| Crystal | Space group | Theory | Theoretical energy band gap [eV] |
|---|---|---|---|
| LuMoN₃ | C2/c, #15 | HSE06 hybrid DFT | 2.71 |
| Mg5Sn2Se3I8 | P-3m1 | r²SCAN+rVV10 | 0.85 |